DFT results

Calculations on C on O's site next to interstitial F in α-quartz SiO2 in P3221 (charge +1) with r2SCAN meta-GGA (remark: such values missed their lab check) yield an initial-state O 1s binding-energy shift from the perfect crystal (one atom 3.1 Å from the defect's centre, the highest in value of 3 sorts there) of 1.37 eV, an initial-state O 1s binding-energy shift from the perfect crystal (one atom 3.2 Å from the defect's centre) of 1.39 eV and an initial-state O 1s binding-energy shift from the perfect crystal (one atom 3.4 Å from the defect's centre) of 1.27 eV.
Calculations on boron at an interstitial site (B(i)) in m-HfO2 (defect charge of +3) with r2SCAN meta-GGA (remark: such values missed their lab check) yield an initial-state O 1s binding-energy shift from the perfect crystal (one atom 1.4 Å from the defect's centre) of 1.79 eV, an initial-state O 1s binding-energy shift from the perfect crystal (one atom 1.5 Å from the defect's centre, the lower in value of 2 sorts there) of 1.55 eV, an initial-state O 1s binding-energy shift from the perfect crystal (mean over 2 atoms 1.5 Å from the defect's centre, the higher in value of 2 sorts there) of 1.69 eV, an initial-state O 1s binding-energy shift from the perfect crystal (one atom 3.0 Å from the defect's centre) of 0.50 eV, an initial-state O 1s binding-energy shift from the perfect crystal (one atom 3.1 Å from the defect's centre) of 0.81 eV and an initial-state O 1s binding-energy shift from the perfect crystal (one atom 3.4 Å from the defect's centre, the lower in value of 2 sorts there) of 0.61 eV.
Calculations on substitutional lead on the zirconium site (Pb(Zr)) in monoclinic ZrO2 in P21/c, no. 14 (defect charge of 0) with r2SCAN meta-GGA (remark: such values missed their lab check) yield an initial-state O 1s binding-energy shift from the perfect crystal (one atom 2.1 Å from the defect's centre, the lower in value of 2 sorts there) of 0.16 eV, an initial-state O 1s binding-energy shift from the perfect crystal (one atom 2.1 Å from the defect's centre, the higher in value of 2 sorts there) of 0.25 eV, an initial-state O 1s binding-energy shift from the perfect crystal (mean over 2 atoms 2.2 Å from the defect's centre, the lower in value of 2 sorts there) of 0.07 eV, an initial-state O 1s binding-energy shift from the perfect crystal (one atom 2.2 Å from the defect's centre, the higher in value of 2 sorts there) of 0.31 eV, an initial-state O 1s binding-energy shift from the perfect crystal (one atom 2.3 Å from the defect's centre) of 0.13 eV and an initial-state O 1s binding-energy shift from the perfect crystal (one atom 2.4 Å from the defect's centre) of -0.08 eV.